Calculated properties

LAK + Boltzmann transport with a constant relaxation time run on hexagonal SrCo₂Al₉ (P6/mmm), relaxed using the r2SCAN functional (remark: the same calculation in r2SCAN missed its lab check on Hall coefficients for a constant mean free path) finished: ordinary weak-field Hall coefficient at 295 K (negative if electron-like) (field along a) = 11.4 ×10⁻¹⁰ m³/C, ordinary weak-field Hall coefficient at 295 K (negative if electron-like) (field along c) = 11.0 ×10⁻¹⁰ m³/C, ordinary weak-field Hall coefficient at 295 K (negative if electron-like) (averaged over directions) = 11.3 ×10⁻¹⁰ m³/C
HSE06 + Boltzmann transport with a constant mean free path run on Rh3Te2 (Cmcm), r2SCAN structure, axes a < c < b (remark: the same calculation in r2SCAN missed its lab check; the mean Hall coefficient's sign depends on the scattering that is assumed; so anisotropic that a polycrystal's value can lie far from the mean) finished: ordinary weak-field Hall coefficient at 295 K (negative if electron-like) (field along a) = -4.85 ×10⁻¹⁰ m³/C, ordinary weak-field Hall coefficient at 295 K (negative if electron-like) (field along b) = 1.24 ×10⁻¹⁰ m³/C, ordinary weak-field Hall coefficient at 295 K (negative if electron-like) (field along c) = 0.900 ×10⁻¹⁰ m³/C, ordinary weak-field Hall coefficient at 295 K (negative if electron-like) (averaged over directions) = -0.902 ×10⁻¹⁰ m³/C
r2SCAN + SOC + Boltzmann transport with a constant mean free path run on hexagonal LaAu₂ (P6/mmm), relaxed using the r2SCAN functional (remark: the same calculation in r2SCAN missed its lab check; the lattice has imaginary phonons at 295 K in one or more functionals) finished: ordinary weak-field Hall coefficient at 295 K (negative if electron-like) (field along a) = 1.64 ×10⁻¹⁰ m³/C, ordinary weak-field Hall coefficient at 295 K (negative if electron-like) (field along c) = 0.791 ×10⁻¹⁰ m³/C, ordinary weak-field Hall coefficient at 295 K (negative if electron-like) (averaged over directions) = 1.35 ×10⁻¹⁰ m³/C
r2SCAN + Boltzmann transport with a constant mean free path run on orthorhombic LaSn₂ (Cmmm), structure optimized with r2SCAN, axes chosen so that b > c > a (remark: this method missed its lab check) finished: ordinary weak-field Hall coefficient at 295 K (negative if electron-like) (field along a) = 8.07 ×10⁻¹⁰ m³/C, ordinary weak-field Hall coefficient at 295 K (negative if electron-like) (field along b) = -4.19 ×10⁻¹⁰ m³/C, ordinary weak-field Hall coefficient at 295 K (negative if electron-like) (field along c) = 1.99 ×10⁻¹⁰ m³/C, ordinary weak-field Hall coefficient at 295 K (negative if electron-like) (averaged over directions) = 1.96 ×10⁻¹⁰ m³/C
HSE06 + Boltzmann transport with a constant relaxation time run on hexagonal LaAuSb (P6₃/mmc), relaxed using the r2SCAN functional (remark: the same calculation in r2SCAN missed its lab check on Hall coefficients for a constant mean free path; without dispersion, so weakly bound layers or chains may lie too far apart; its Fermi surface is small, so slight doping could change this greatly; this method found a gap on its coarse mesh, which may be false) finished: ordinary weak-field Hall coefficient at 295 K (negative if electron-like) (field along a) = 228 ×10⁻¹⁰ m³/C, ordinary weak-field Hall coefficient at 295 K (negative if electron-like) (field along c) = 388 ×10⁻¹⁰ m³/C, ordinary weak-field Hall coefficient at 295 K (negative if electron-like) (averaged over directions) = 282 ×10⁻¹⁰ m³/C
r2SCAN + SOC + Boltzmann transport with a constant relaxation time run on B2 ZrOs, relaxed using the r2SCAN functional (remark: the same calculation in r2SCAN missed its lab check on Hall coefficients for a constant mean free path) finished: ordinary weak-field Hall coefficient at 295 K (negative if electron-like) = 5.04 ×10⁻¹⁰ m³/C
HSE06 + Boltzmann transport with a constant mean free path run on orthorhombic LuIrGe (Pnma), r2SCAN-optimized geometry with lattice parameters b < a < c (remark: the same calculation in r2SCAN missed its lab check; the mean Hall coefficient's sign depends on the scattering that is assumed) finished: ordinary weak-field Hall coefficient at 295 K (negative if electron-like) (field along a) = 11.8 ×10⁻¹⁰ m³/C, ordinary weak-field Hall coefficient at 295 K (negative if electron-like) (field along b) = 1.69 ×10⁻¹⁰ m³/C, ordinary weak-field Hall coefficient at 295 K (negative if electron-like) (field along c) = -18.5 ×10⁻¹⁰ m³/C, ordinary weak-field Hall coefficient at 295 K (negative if electron-like) (averaged over directions) = -1.67 ×10⁻¹⁰ m³/C
PBEsol + Boltzmann transport with a constant relaxation time run on LuPt (Pnma), r2SCAN structure, axes b < c < a (remark: the same calculation in r2SCAN missed its lab check on Hall coefficients for a constant mean free path; a component's sign depends on the scattering that is assumed) finished: ordinary weak-field Hall coefficient at 295 K (negative if electron-like) (field along a) = 0.653 ×10⁻¹⁰ m³/C, ordinary weak-field Hall coefficient at 295 K (negative if electron-like) (field along b) = 1.31 ×10⁻¹⁰ m³/C, ordinary weak-field Hall coefficient at 295 K (negative if electron-like) (field along c) = 1.65 ×10⁻¹⁰ m³/C, ordinary weak-field Hall coefficient at 295 K (negative if electron-like) (averaged over directions) = 1.20 ×10⁻¹⁰ m³/C
PBEsol + Boltzmann transport with a constant mean free path run on tetragonal Nb₃Ga₂ (P4/mbm), relaxed using the r2SCAN functional (remark: the same calculation in r2SCAN missed its lab check; so anisotropic that a polycrystal's value can lie far from the mean) finished: ordinary weak-field Hall coefficient at 295 K (negative if electron-like) (field along a) = 5.72 ×10⁻¹⁰ m³/C, ordinary weak-field Hall coefficient at 295 K (negative if electron-like) (field along c) = -3.23 ×10⁻¹⁰ m³/C, ordinary weak-field Hall coefficient at 295 K (negative if electron-like) (averaged over directions) = 2.73 ×10⁻¹⁰ m³/C
r2SCAN + Boltzmann transport with a constant mean free path run on Nb3Be2 (P4/mbm), r2SCAN structure (remark: this method missed its lab check) finished: ordinary weak-field Hall coefficient at 295 K (negative if electron-like) (field along a) = 1.47 ×10⁻¹⁰ m³/C, ordinary weak-field Hall coefficient at 295 K (negative if electron-like) (field along c) = 3.62 ×10⁻¹⁰ m³/C, ordinary weak-field Hall coefficient at 295 K (negative if electron-like) (averaged over directions) = 2.19 ×10⁻¹⁰ m³/C
r2SCAN + SOC + Boltzmann transport with a constant mean free path run on cubic In₃S₄ (Fd3̄m), relaxed using the r2SCAN functional (remark: the same calculation in r2SCAN missed its lab check) finished: ordinary weak-field Hall coefficient at 295 K (negative if electron-like) = -8.96 ×10⁻¹⁰ m³/C
r2SCAN + Boltzmann transport with a constant relaxation time run on LiSn (P2/m), r2SCAN structure, axes b < a < c (remark: this method missed its lab check on Hall coefficients for a constant mean free path; so anisotropic that a polycrystal's value can lie far from the mean) finished: ordinary weak-field Hall coefficient at 295 K (negative if electron-like) (averaged over directions) = 0.642 ×10⁻¹⁰ m³/C
PBEsol + Boltzmann transport with electron-phonon scattering run on β-MoB (Cmcm), axis convention c < a < b (remark: the same calculation in r2SCAN missed its lab check on Hall coefficients for a constant mean free path) finished: ordinary weak-field Hall coefficient at 295 K (negative if electron-like) (field along a) = -0.732 ×10⁻¹⁰ m³/C, ordinary weak-field Hall coefficient at 295 K (negative if electron-like) (field along b) = -0.756 ×10⁻¹⁰ m³/C, ordinary weak-field Hall coefficient at 295 K (negative if electron-like) (field along c) = -1.82 ×10⁻¹⁰ m³/C, ordinary weak-field Hall coefficient at 295 K (negative if electron-like) (averaged over directions) = -1.10 ×10⁻¹⁰ m³/C, phonon-limited Hall mobility at 295 K (from the means over directions) = 9.1 cm²/(V s)
r2SCAN + SOC + Boltzmann transport with a constant mean free path run on Y5Ge3 (P63/mcm), r2SCAN structure (remark: the same calculation in r2SCAN missed its lab check) finished: ordinary weak-field Hall coefficient at 295 K (negative if electron-like) (field along a) = -12.4 ×10⁻¹⁰ m³/C, ordinary weak-field Hall coefficient at 295 K (negative if electron-like) (field along c) = -22.5 ×10⁻¹⁰ m³/C, ordinary weak-field Hall coefficient at 295 K (negative if electron-like) (averaged over directions) = -15.8 ×10⁻¹⁰ m³/C
LAK + Boltzmann transport with a constant mean free path run on orthorhombic PdSn₄ (Ccce), structure optimized with r2SCAN, axes chosen so that b > a > c (remark: the same calculation in r2SCAN missed its lab check; the mean Hall coefficient's sign depends on the scattering that is assumed) finished: ordinary weak-field Hall coefficient at 295 K (negative if electron-like) (field along a) = -2.92 ×10⁻¹⁰ m³/C, ordinary weak-field Hall coefficient at 295 K (negative if electron-like) (field along b) = 2.31 ×10⁻¹⁰ m³/C, ordinary weak-field Hall coefficient at 295 K (negative if electron-like) (field along c) = -1.45 ×10⁻¹⁰ m³/C, ordinary weak-field Hall coefficient at 295 K (negative if electron-like) (averaged over directions) = -0.686 ×10⁻¹⁰ m³/C
LAK + Boltzmann transport with a constant mean free path run on cubic Sb (Pm3̄m), relaxed using the r2SCAN functional (remark: the same calculation in r2SCAN missed its lab check; without dispersion, so weakly bound layers or chains may lie too far apart; the lattice has imaginary phonons at 295 K in one or more functionals) finished: ordinary weak-field Hall coefficient at 295 K (negative if electron-like) = 0.252 ×10⁻¹⁰ m³/C
r2SCAN + Boltzmann transport with a constant relaxation time run on hexagonal ScAuSi (P6̄m2), relaxed using the r2SCAN functional (remark: this method missed its lab check on Hall coefficients for a constant mean free path; a component's sign depends on the scattering that is assumed) finished: ordinary weak-field Hall coefficient at 295 K (negative if electron-like) (field along a) = 73.4 ×10⁻¹⁰ m³/C, ordinary weak-field Hall coefficient at 295 K (negative if electron-like) (field along c) = 180 ×10⁻¹⁰ m³/C, ordinary weak-field Hall coefficient at 295 K (negative if electron-like) (averaged over directions) = 109 ×10⁻¹⁰ m³/C
PBEsol + Boltzmann transport with a constant relaxation time run on tetragonal SrPd₂Ge₂ (I4/mmm), relaxed using the r2SCAN functional (remark: the same calculation in r2SCAN missed its lab check on Hall coefficients for a constant mean free path) finished: ordinary weak-field Hall coefficient at 295 K (negative if electron-like) (field along a) = 1.68 ×10⁻¹⁰ m³/C, ordinary weak-field Hall coefficient at 295 K (negative if electron-like) (field along c) = 0.088 ×10⁻¹⁰ m³/C, ordinary weak-field Hall coefficient at 295 K (negative if electron-like) (averaged over directions) = 1.15 ×10⁻¹⁰ m³/C
r2SCAN + SOC + Boltzmann transport with a constant mean free path run on ScPdGa (Pnma), r2SCAN structure, axes b < a < c (remark: the same calculation in r2SCAN missed its lab check; a component's sign depends on the scattering that is assumed; so anisotropic that a polycrystal's value can lie far from the mean) finished: ordinary weak-field Hall coefficient at 295 K (negative if electron-like) (field along a) = 3.86 ×10⁻¹⁰ m³/C, ordinary weak-field Hall coefficient at 295 K (negative if electron-like) (field along b) = -0.336 ×10⁻¹⁰ m³/C, ordinary weak-field Hall coefficient at 295 K (negative if electron-like) (field along c) = -0.684 ×10⁻¹⁰ m³/C, ordinary weak-field Hall coefficient at 295 K (negative if electron-like) (averaged over directions) = 0.945 ×10⁻¹⁰ m³/C
r2SCAN + Boltzmann transport with a constant mean free path run on tetragonal YTe₂ (P4/nmm), relaxed using the r2SCAN functional (remark: this method missed its lab check; without dispersion, so weakly bound layers or chains may lie too far apart; may not be converged; so anisotropic that a polycrystal's value can lie far from the mean; numerically unsure, as it hardly conducts in one direction) finished: ordinary weak-field Hall coefficient at 295 K (negative if electron-like) (field along a) = -15.5 ×10⁻¹⁰ m³/C, ordinary weak-field Hall coefficient at 295 K (negative if electron-like) (field along c) = -0.045 ×10⁻¹⁰ m³/C, ordinary weak-field Hall coefficient at 295 K (negative if electron-like) (averaged over directions) = -10.4 ×10⁻¹⁰ m³/C
LAK + Boltzmann transport with a constant relaxation time run on ε-HfH2 (I4/mmm), r2SCAN structure (remark: the same calculation in r2SCAN missed its lab check on Hall coefficients for a constant mean free path) finished: ordinary weak-field Hall coefficient at 295 K (negative if electron-like) (field along a) = -5.93 ×10⁻¹⁰ m³/C, ordinary weak-field Hall coefficient at 295 K (negative if electron-like) (field along c) = -10.8 ×10⁻¹⁰ m³/C, ordinary weak-field Hall coefficient at 295 K (negative if electron-like) (averaged over directions) = -7.55 ×10⁻¹⁰ m³/C
PBEsol + Boltzmann transport with a constant relaxation time run on MgHg2 (I4/mmm), r2SCAN structure (remark: the same calculation in r2SCAN missed its lab check on Hall coefficients for a constant mean free path; a component's sign depends on the scattering that is assumed) finished: ordinary weak-field Hall coefficient at 295 K (negative if electron-like) (field along a) = -1.27 ×10⁻¹⁰ m³/C, ordinary weak-field Hall coefficient at 295 K (negative if electron-like) (field along c) = -2.46 ×10⁻¹⁰ m³/C, ordinary weak-field Hall coefficient at 295 K (negative if electron-like) (averaged over directions) = -1.67 ×10⁻¹⁰ m³/C
LAK + Boltzmann transport with a constant relaxation time run on ThCr2Si2-type LaPd₂As₂, relaxed using the r2SCAN functional (remark: the same calculation in r2SCAN missed its lab check on Hall coefficients for a constant mean free path) finished: ordinary weak-field Hall coefficient at 295 K (negative if electron-like) (field along a) = 1.64 ×10⁻¹⁰ m³/C, ordinary weak-field Hall coefficient at 295 K (negative if electron-like) (field along c) = 0.794 ×10⁻¹⁰ m³/C, ordinary weak-field Hall coefficient at 295 K (negative if electron-like) (averaged over directions) = 1.36 ×10⁻¹⁰ m³/C
r2SCAN + Boltzmann transport with a constant mean free path run on tetragonal RhGa₃ (P4₂/mnm), relaxed using the r2SCAN functional (remark: this method missed its lab check; a component's sign depends on the scattering that is assumed; the bands' parts of the mean Hall coefficient nearly cancel, so unequal scattering could change even its sign) finished: ordinary weak-field Hall coefficient at 295 K (negative if electron-like) (field along a) = 8.17 ×10⁻¹⁰ m³/C, ordinary weak-field Hall coefficient at 295 K (negative if electron-like) (field along c) = -26.4 ×10⁻¹⁰ m³/C, ordinary weak-field Hall coefficient at 295 K (negative if electron-like) (averaged over directions) = -3.37 ×10⁻¹⁰ m³/C
PBEsol + Boltzmann transport with a constant mean free path run on tetragonal BaAlGeF (P4/nmm), relaxed using the r2SCAN functional (remark: the same calculation in r2SCAN missed its lab check; the mean Hall coefficient's sign depends on the scattering that is assumed; may not be converged; so anisotropic that a polycrystal's value can lie far from the mean; numerically unsure, as it hardly conducts in one direction) finished: ordinary weak-field Hall coefficient at 295 K (negative if electron-like) (field along a) = -34.0 ×10⁻¹⁰ m³/C, ordinary weak-field Hall coefficient at 295 K (negative if electron-like) (field along c) = 13.0 ×10⁻¹⁰ m³/C, ordinary weak-field Hall coefficient at 295 K (negative if electron-like) (averaged over directions) = -18.4 ×10⁻¹⁰ m³/C
PBEsol + Boltzmann transport with a constant relaxation time run on hexagonal HfRe₂ (P6₃/mmc), relaxed using the r2SCAN functional (remark: the same calculation in r2SCAN missed its lab check on Hall coefficients for a constant mean free path) finished: ordinary weak-field Hall coefficient at 295 K (negative if electron-like) (field along a) = -1.31 ×10⁻¹⁰ m³/C, ordinary weak-field Hall coefficient at 295 K (negative if electron-like) (field along c) = 4.66 ×10⁻¹⁰ m³/C, ordinary weak-field Hall coefficient at 295 K (negative if electron-like) (averaged over directions) = 0.682 ×10⁻¹⁰ m³/C
LAK + Boltzmann transport with a constant relaxation time run on Ta2Be (I4/mcm), r2SCAN structure (remark: the same calculation in r2SCAN missed its lab check on Hall coefficients for a constant mean free path) finished: ordinary weak-field Hall coefficient at 295 K (negative if electron-like) (field along a) = 0.874 ×10⁻¹⁰ m³/C, ordinary weak-field Hall coefficient at 295 K (negative if electron-like) (field along c) = 6.41 ×10⁻¹⁰ m³/C, ordinary weak-field Hall coefficient at 295 K (negative if electron-like) (averaged over directions) = 2.72 ×10⁻¹⁰ m³/C
r2SCAN + SOC + Boltzmann transport with a constant mean free path run on YRu2Ge2 (I4/mmm), r2SCAN structure (remark: the same calculation in r2SCAN missed its lab check) finished: ordinary weak-field Hall coefficient at 295 K (negative if electron-like) (field along a) = 2.74 ×10⁻¹⁰ m³/C, ordinary weak-field Hall coefficient at 295 K (negative if electron-like) (field along c) = 0.510 ×10⁻¹⁰ m³/C, ordinary weak-field Hall coefficient at 295 K (negative if electron-like) (averaged over directions) = 2.00 ×10⁻¹⁰ m³/C
PBEsol + Boltzmann transport with a constant relaxation time run on hexagonal Zr₅Ir₃ (P6₃/mcm), relaxed using the r2SCAN functional (remark: the same calculation in r2SCAN missed its lab check on Hall coefficients for a constant mean free path; so anisotropic that a polycrystal's value can lie far from the mean) finished: ordinary weak-field Hall coefficient at 295 K (negative if electron-like) (field along a) = 1.99 ×10⁻¹⁰ m³/C, ordinary weak-field Hall coefficient at 295 K (negative if electron-like) (field along c) = -27.0 ×10⁻¹⁰ m³/C, ordinary weak-field Hall coefficient at 295 K (negative if electron-like) (averaged over directions) = -7.67 ×10⁻¹⁰ m³/C
PBEsol + Boltzmann transport with a constant mean free path run on BaMo3Se3 (P63/m), r2SCAN structure (remark: the same calculation in r2SCAN missed its lab check; the mean Hall coefficient's sign depends on the scattering that is assumed; may not be converged; so anisotropic that a polycrystal's value can lie far from the mean) finished: ordinary weak-field Hall coefficient at 295 K (negative if electron-like) (field along a) = -6.12 ×10⁻¹⁰ m³/C, ordinary weak-field Hall coefficient at 295 K (negative if electron-like) (field along c) = 2.33 ×10⁻¹⁰ m³/C, ordinary weak-field Hall coefficient at 295 K (negative if electron-like) (averaged over directions) = -3.30 ×10⁻¹⁰ m³/C
HSE06 + Boltzmann transport with a constant mean free path run on monoclinic Ba₃Ge₂N₂ (P2₁/m), r2SCAN-optimized geometry with lattice parameters b < a < c (remark: the same calculation in r2SCAN missed its lab check; without dispersion, so weakly bound layers or chains may lie too far apart; a component's sign depends on the scattering that is assumed; so anisotropic that a polycrystal's value can lie far from the mean; numerically unsure, as it hardly conducts in one direction) finished: ordinary weak-field Hall coefficient at 295 K (negative if electron-like) (averaged over directions) = -4.36 ×10⁻¹⁰ m³/C
r2SCAN + SOC + Boltzmann transport with a constant relaxation time run on tetragonal Cs₅Hg₁₉ (I4/m), relaxed using the r2SCAN functional (remark: the same calculation in r2SCAN missed its lab check on Hall coefficients for a constant mean free path) finished: ordinary weak-field Hall coefficient at 295 K (negative if electron-like) (field along a) = -37.4 ×10⁻¹⁰ m³/C, ordinary weak-field Hall coefficient at 295 K (negative if electron-like) (field along c) = -21.4 ×10⁻¹⁰ m³/C, ordinary weak-field Hall coefficient at 295 K (negative if electron-like) (averaged over directions) = -32.1 ×10⁻¹⁰ m³/C